Calculated properties

ωB97M-V/SMD//B3LYP-D4 run on the second transition state in the aqueous cleavage of the W-O bond of WO2(OH)-OWO2OH (a cluster model of WO3) by HF, 4 further explicit waters, etchant at 1 mol/L, a path on which the metal first binds the new group; at this point: W-O breaks finished: intrinsic atomic orbital partial charge on the central tungsten atom = 2.14 e, IAO atomic charge on the departing O atom = -0.71 e